According to DFT (PBEsol), scandium incorporated on the gallium sublattice in monoclinic gallia (oct. Ga site, charge state 0) has a scandium–oxygen distance for the 3 closest oxygen neighbors of 2.03 Å, a longitudinal force constant ΦL(Sc–O) for the 3 O atoms nearest to Sc of 7.1 eV/Å², an interatomic distance r(Sc–O) to the 4th closest O atom of 2.13 Å, a k_stretch(Sc–O) for the 4th nearest O of 3.9 eV/Å², a scandium–oxygen separation for the 5th to 6th closest neighbouring oxygen atoms of 2.17 Å and a radial spring constant between scandium and the 5th to 6th closest oxygen atoms of 2.6 eV/Å².
According to HSE06 ΔSCF on r²SCAN+rVV10 geometries, a C atom (in C8H11O2Si; bonded to 2 C and Si) of reacted SiPh(OMe)3 (split into C8H11O2Si (on O) and CH3O (on Si)) on dried non-crystalline SiO₂ with strained, surface-exposed Si and free OH at an areal density of 1.4 nm⁻² (adsorbed at a surface density of 0.69 × 10¹⁴ per cm²) (remark: not checked against measurements; one small patch, and a learned potential made the glass; the surface is metastable, as it has a lower form; other products may be lower) has a core-level C 1s binding-energy shift (relative to C bonded to 2 C and Si in gaseous SiPh(OMe)3) of -0.57 eV.
At the HSE06 (relaxed in HSE06) level, amorphous gallium zinc oxide (Ga:Zn = 2:1 in atomic ratio) with interstitial oxygen (site whose relaxed q = 0 state is a peroxy group, bonds in Å: first O to Ga 1.89 and Zn 2.22, second O to Ga 1.86 and Zn 2.05) (remark: a learned potential made the glass; not checked against measurements, and a related check on crystals missed; the RPA puts such levels lower in energy; one site in one model) shows a (0/−2) thermodynamic transition level below the conduction band edge of 1.68 eV.
At the LDA + Kubo-Greenwood on PBEsol geometries level, molybdenum atoms randomly occupying tantalum lattice sites in tantalum heminitride (Ta₂N) (P-3m1, trigonal) (12.1 defects per 100 lattice sites, i.e. 18% of the Ta sublattice, static lattice, directionally averaged) (remark: not checked against measurements; a cell changed shape, which a film might not allow) shows a ρ_res of 41.8 micro-ohm cm and a ratio of residual resistivity ρ0 to defect content of 3.4 μΩ cm per % of sites.
At the rev-vdW-DF2 level, the reaction CHNH2* → CNH2* + H* on Al/Co-terminated CoAl(110) (remark: the saddle is mainly another motion than the bond's breaking) shows a TS C···H distance (bond cleavage) of 1.15 Å, a magnitude of the imaginary frequency at the transition state in the rigid-slab approximation of 223 cm-1, a net adsorbate charge at the transition state from Bader analysis of -0.69 e and a ZPE correction to Ea,fwd of -0.07 eV.
According to CCSD(T)//ωB97X-D3(BJ), gaseous RuH(CO)2 (name: dicarbonylhydridoruthenium) (remark: not checked against measurements; spin-contaminated) has a vertical EA of 1.23 eV.
At the rev-vdW-DF2 level, CH₃N(C)CHC on the (111) surface of nickel (remark: this method missed its lab check) shows an energy of formation from CH₄(g), NH₃(g) and H₂(g) of 4.72 eV.
According to harmonic transition-state theory on optB88-vdW//rev-vdW-DF2, the reaction (Cp)* → cyclo[CCHCHCHCH]* + H* on Si-terminated tetragonal MoSi2(112) (remark: the same calculation in rev-vdW-DF2 missed its lab check on barriers; the surface itself rearranges) has a log₁₀ of the forward rate constant kf (s⁻¹) at 200 °C of -0.5, a log₁₀ of the forward rate constant kf (s⁻¹) at 300 °C of 2.1 and a log₁₀ of the forward rate constant kf (s⁻¹) at 400 °C of 3.9.
According to r²SCAN+rVV10, a free-standing (001) film of 6 cation layers cut from polar orthorhombic (Pca21) Hf0.5Zr0.5O2 (polar axis c, Hf and Zr in alternate planes, 1×2 cell, with 2 × (OH⁻ added on the positive face and H⁺ added on the negative face), doped with 2 Gd for Hf and 1 O vacancy per 53 Å² cell, dopants in the outermost cation layer at the polarization's positive face) (remark: not checked against measurements; includes a lasting rearrangement of the host) has an average effective coordination number of Gd of 6.0, an average bond length d_avg at the Gd site of 2.326 Å, a mean net atomic charge of Gd from Bader analysis of 2.14 e, a d_min(Gd–Gd) of 3.67 Å, a minimum Gd–oxygen vacancy separation of 1.89 Å and an avg. bond-vector change (far from dopants) of 0.01 Å.
At the HSE06 on r²SCAN geometries (VASP) level, Sb_Si at the (111) intrinsic stacking fault in elemental silicon (Si) (Fd-3m, cubic) (+1 charge state, referenced to the corresponding site in the bulk) (remark: not checked against measurements; may be wrong, to judge by measurements) shows a segregation energy in a hexagonally stacked layer 0.4 Å from the fault centre of -0.039 eV and a segregation energy in a hexagonally stacked layer 2.8 Å from the fault centre of -0.036 eV.
According to DFT (PBEsol), the band of the rock of SiH2 bonded to Si (mixed with the wag of SiH2 bonded to Si; one mode per cell) at the reacting site after the step Si2H6(g) → Si2H5* + H* (at the two atoms of one dimer (bare Si and bare Si)) on clean Si0.75Ge0.25(001)-2×1 (slab model with a cell area of 2.4 nm²) (remark: not checked against measurements; the product may have lower forms; rough, from few k-points) has an integrated IR absorption intensity per cell, summed over both in-plane polarisations of 60 km/mol.
According to transition-state theory on r²SCAN+rVV10, (cyclopentadienyl)tris(dimethylamido)hafnium adsorbed on NH₂/OH/NH-terminated amorphous Si₂N₂O (1.7, 3.4 and 3.4 groups/nm², respectively) (1.18 nm² periodic slab model) (remark: not checked against measurements; one patch of a glass that a learned potential made; the slab has a lower form) has an Arrhenius activation energy of molecular desorption at 250 °C of 0.91 eV, a lg(A/s⁻¹) for desorption of the undissociated molecule, T = 250 °C of 19.5, a log10 of the rate constant for non-dissociative desorption in s⁻¹ at 150 °C of 8.6, a log10 of the rate constant for non-dissociative desorption in s⁻¹ at 250 °C of 10.7, a log10 of the rate constant for non-dissociative desorption in s⁻¹ at 350 °C of 12.1 and a log10 of the rate constant for non-dissociative desorption in s⁻¹ at 450 °C of 13.1.
According to r²SCAN+rVV10, a free-standing (-101) film of 8 cation layers cut from monoclinic (P21/c) HfO2 (with 1 × (3 O replaced by 2 N) on each face per 35 Å² cell) (remark: not checked against measurements) has a layer-averaged cation Bader charge (cation layer 1 from the surface, mean of top and bottom) of 2.49 e, a layer-averaged cation Bader charge (cation layer 2 from the surface, mean of top and bottom) of 2.55 e, a layer-averaged cation Bader charge (cation layer 3 from the surface, mean of top and bottom) of 2.63 e and a layer-averaged cation Bader charge (cation layer 4 from the surface, mean of top and bottom) of 2.66 e.
According to r²SCAN-D4//PBE0-D3(BJ), the gas-phase reaction Ru(chd)(CO)3 → Ru(CO)3 + chd (chd: 1,3-cyclohexadiene) (remark: not checked against measurements) has a reaction enthalpy at 298 K of 269.3 kJ mol⁻¹.
At the rev-vdW-DF2 level, Al(N(CH₃)₂)2Cl* → Al(N(CH₃)₂)2* + Cl* on the Al/Sc-terminated Al₃Sc(111) surface (remark: this method puts whole depositions too far uphill) shows a reaction energy relative to isolated adsorbed species, without coadsorbate interactions of 0.07 eV.
At the r²SCAN on r²SCAN+rVV10 geometries level, intact adsorbed CF on clean Cu(111) (adsorbed at a surface density of 1.14 × 10¹⁴ per cm²) shows a WF after adsorption of 4.97 eV.
At the PBEsol on HSE06 geometries level, the nickel interstitial in 4H-carborundum (P6₃mc, hexagonal) (4H polytype, charge +2, spin 1, about C3v symmetry, nucleus: Si with 4 C at 1.85 to 1.94 Å and 1 Ni at 2.56 Å, 2.56 Å from the atom with the most spin, mean of 3 alike) shows a Voronoi spin population of the atom of 0.006 electrons.
At the LAK + Landauer transport level, the θ-CuAl₂ (-5 -3 4)/(-3 2 1) asymmetric 31° grain boundary doped with interstitial carbon (site ranked 13 of 95 by stability with a machine-learned interatomic potential (1 = most stable), 0.91 solute atoms/nm²) (remark: the same calculation in r2SCAN missed its lab check on pure metals' clean boundaries) shows a solute-induced increase in specific grain boundary resistance of 0.067 fΩ m², a resistance-area product of 1.10 fΩ m², a mean reflection coefficient for electrons arriving from the (-5 -3 4) grain of 51.3 %, a mean reflection coefficient for electrons arriving from the (-3 2 1) grain of 49.8 % and a Landauer–Büttiker conductance per unit area of 0.4592 ×10¹⁵ S/m².
At the PBE0-D3(BJ)//ωB97X-D3(BJ) level, the gas-phase dissociative electron attachment e⁻ + BMe3(NCMe) → BMe2(NCMe) + CH3⁻ (NCMe: acetonitrile) (remark: not checked against measurements) shows a thermochemical threshold at 0 K of 2.53 eV.
According to RPBE ΔSCF on r²SCAN+rVV10 geometries, a B atom (bonded to 4 H and B, and to Ru of the surface) of intact adsorbed B2H6 on O-precovered Ru(0001) (0.25 ML, hcp sites, 2×2) (adsorbed at a surface density of 0.99 × 10¹⁴ per cm²) (remark: not checked against measurements; at best metastable, as a reacted form is lower) has a B 1s binding energy shift with respect to B bound to 4 H and another B in gaseous B₂H₆ (adsorbate-free surface's work function added) of -2.01 eV.
According to PBE0-D3(BJ)/SMD//B3LYP-D4 with no outer waters, NH₃ binding to [Cr(H₂O)₆]³⁺ in water (giving [Cr(NH₃)(H₂O)₅]³⁺ + H₂O) (remark: the same calculation in ωB97M-V/SMD missed its lab check; the method's mean absolute error on like measurements is 8.8 log units) has a log10 of the stability constant at 25 °C of 8.9.
According to r2SCAN meta-GGA, an In atom (bonded to 6 O; 2.83 Å from the defect) at interstitial H (charge +1; as a hydroxyl; nearest metals Ga at 2.3 Å, Zn at 2.6 Å, In at 2.8 Å, In at 2.9 Å and In at 3.0 Å) in InGaZnO₄ in the amorphous state (remark: not checked against measurements; a learned potential made the glass; includes a lasting rearrangement of the glass; without the cell's charged background, about 0.2 eV higher per unit of positive charge; with the core hole its sign may differ) has an initial-state In 1s core-level shift (CLS) from the mean In binding energy in the defect-free film of -0.26 eV and an In 1s binding energy shift in the initial-state approximation, relative to the same atom without the defect of 0.21 eV.
At the r²SCAN+rVV10 level, a surface Rh atom (bonded to 9 Rh, and to N of the adsorbate; 0.2 Å above the adsorbate-free surface's top heavy atom; one of 2 alike) beside intact adsorbed SiMe2(NMe2)2 on bare Rh(111) (coverage 1.01 per nm²) shows a shortest Rh-Rh bond distance of 2.69 Å, a maximum Rh–Rh bond length of 2.77 Å and a Rh–N bond length to the adsorbate of 2.23 Å.
At the rev-vdW-DF2 level, tetragonal rutile vanadium(IV) oxide (remark: not checked against measurements; has imaginary modes; open d shells are described poorly without a U) shows a formation free energy at 200 °C including harmonic vibrational contributions, with solid V and O₂ gas at 1 bar as reference states of -2.230 eV per atom, a formation free energy at 300 °C including harmonic vibrational contributions, with solid V and O₂ gas at 1 bar as reference states of -2.172 eV per atom and a formation free energy at 400 °C including harmonic vibrational contributions, with solid V and O₂ gas at 1 bar as reference states of -2.116 eV per atom.